First-principles data

According to r²SCAN+rVV10, Zn₄PF₅ in P31m, no. 157 has a density ρ of 3.36 g cm⁻³, an energy relative to competing phases of 157 meV atom⁻¹ and a cohesive energy of the solid of 3.34 eV per atom.
According to r²SCAN, MoOs₈Ir in Amm2, no. 38 has a density ρ of 21.23 g cm⁻³, an energy relative to competing phases of 30 meV atom⁻¹, a cohesive energy of the solid of 7.83 eV per atom and a density of states at the Fermi level of 0.58 per eV per atom.
According to r²SCAN+U, CaCu₂(BO₃)₂ in I4̄2m, no. 121 has a density ρ of 3.77 g cm⁻³.
According to r²SCAN, W₃O₅ in Pnnm, no. 58 has a density ρ of 10.51 g cm⁻³, an energy relative to competing phases of 79 meV atom⁻¹ and a cohesive energy of the solid of 6.66 eV per atom.
At the r²SCAN level, LaAu₃Zn₅ in P4/nmm, no. 129 (spin-restricted) shows a density ρ of 10.72 g cm⁻³, a cohesive energy of the solid of 2.81 eV per atom and a density of states at the Fermi level of 0.367 per eV per atom.
At the r²SCAN level, SrSnNbN₃ in P2₁/m, no. 11 shows a density ρ of 5.76 g cm⁻³, an energy relative to competing phases of 26 meV atom⁻¹ and a cohesive energy of the solid of 5.17 eV per atom.
According to r²SCAN+rVV10, bismuth sulphide in R3̄m, no. 166 has a density ρ of 6.52 g cm⁻³ and a cohesive energy of the solid of 3.29 eV per atom. Experiment gives Bi2S3 (Pnma) a cohesive energy of 1393.7 kJ/mol (298 K, enthalpy of atomisation at 298.15 K). Experiment gives Bi2S3 (bismuthinite, Pnma) a density of 6.57 g/cm³ (average for natural mineral samples).
At the r²SCAN level, Ga₃O₂N in Pmma, no. 51 shows a density ρ of 5.43 g cm⁻³ and a cohesive energy of the solid of 4.49 eV per atom.
At the r²SCAN level, BiPaHfO₆ in C2/m, no. 12 shows a density ρ of 10.33 g cm⁻³, an energy relative to competing phases of 68 meV atom⁻¹ and a cohesive energy of the solid of 6.66 eV per atom.
According to r²SCAN+rVV10, BiAl₃Te₆ in P3̄1m, no. 162 has a density ρ of 5.28 g cm⁻³, an energy relative to competing phases of 53 meV atom⁻¹ and a cohesive energy of the solid of 3.29 eV per atom.
At the r²SCAN level, Ga₆Se in P1̄, no. 2 (spin-restricted) shows a density ρ of 5.77 g cm⁻³, a cohesive energy of the solid of 2.90 eV per atom and a density of states at the Fermi level of 0.238 per eV per atom.
According to r²SCAN, WMo4ReC6 in P-62m has a density ρ of 11.13 g cm⁻³, an energy relative to competing phases of -5 meV atom⁻¹, a cohesive energy of the solid of 7.13 eV per atom and a density of states at the Fermi level of 0.14 per eV per atom.
At the r²SCAN level, Fe₄Co₃Ni in P2/m, no. 10 shows a density ρ of 8.33 g cm⁻³, an energy relative to competing phases of 28 meV atom⁻¹, a cohesive energy of the solid of 4.85 eV per atom and a density of states at the Fermi level of 0.39 per eV per atom.
At the r²SCAN level, ordered Sn₀.₃₇₅Ge₀.₆₂₅ in P3̄, no. 147 shows a density ρ of 5.47 g cm⁻³, an energy relative to competing phases of 61 meV atom⁻¹, a cohesive energy of the solid of 3.59 eV per atom and a density of states at the Fermi level of 0.09 per eV per atom.
According to r²SCAN, Ba3YInSb4 in P21/c has a density ρ of 5.00 g cm⁻³, an energy relative to competing phases of 90 meV atom⁻¹ and a cohesive energy of the solid of 3.63 eV per atom.
According to r²SCAN, Cs5Ge2TeS6 in C2/m has a density ρ of 3.43 g cm⁻³, an energy relative to competing phases of 28 meV atom⁻¹ and a cohesive energy of the solid of 3.34 eV per atom.
At the r²SCAN level, Ru₂Cu₄Si in Cm, no. 8 shows a density ρ of 9.46 g cm⁻³, an energy relative to competing phases of 60 meV atom⁻¹, a cohesive energy of the solid of 4.82 eV per atom and a density of states at the Fermi level of 0.37 per eV per atom.
According to r²SCAN, Li₃SrCuS₃ in R3m, no. 160 has a density ρ of 3.13 g cm⁻³, an energy relative to competing phases of 19 meV atom⁻¹ and a cohesive energy of the solid of 3.90 eV per atom.
According to r²SCAN+U, CuMgCoO3 in P3m1 has a density ρ of 5.09 g cm⁻³ and an energy relative to competing phases of 139 meV atom⁻¹.
According to r²SCAN, Pa₂CoC₂ in I4/mmm, no. 139 has a density ρ of 11.73 g cm⁻³, an energy relative to competing phases of -19 meV atom⁻¹, a cohesive energy of the solid of 7.02 eV per atom and a density of states at the Fermi level of 0.51 per eV per atom.
According to GGA-PBEsol, NbFe₂AlC₂ in P6₃/mmc, no. 194 has a density ρ of 6.61 g cm⁻³, an energy relative to competing phases of 67 meV atom⁻¹ and a density of states at the Fermi level of 0.60 per eV per atom.
According to r²SCAN, chromium(III) nitride in P6̄m2, no. 187 has a density ρ of 6.46 g cm⁻³, an energy relative to competing phases of 333 meV atom⁻¹, a cohesive energy of the solid of 4.67 eV per atom and a density of states at the Fermi level of 0.37 per eV per atom. In experiments on CrN (B1, Fm-3m), the density is 6.1 g/cm³ (X-ray density). In experiments on CrN (rock-salt, Fm-3m), the cohesive energy is 5.15 eV per atom.
According to r²SCAN, Ag₃Tc₄O₁₆ in P4̄, no. 81 has a density ρ of 5.04 g cm⁻³, an energy relative to competing phases of 41 meV atom⁻¹, a cohesive energy of the solid of 4.61 eV per atom and a density of states at the Fermi level of 0.43 per eV per atom.
According to r²SCAN+rVV10, Si₂O₃NH in R3̄m, no. 166 has a density ρ of 1.48 g cm⁻³, an energy relative to competing phases of 49 meV atom⁻¹ and a cohesive energy of the solid of 5.83 eV per atom.